Computed values

InGaZnO₄ (space group #10), V_{O}–V_{Ga} center, Ga and Zn ordered in rows, charge -1, on the O site with 2 Ga at 1.88 to 2.15 Å and 2 Zn at 1.97 Å, atom: Zn with 5 O at 1.95 to 2.11 Å, 3.0 Å from the defect
functional: r²SCAN
Zn Bader charge q (ground state): 1.35 e
shift in the QTAIM atomic charge of Zn from its value in the defect-free crystal: 0.02 e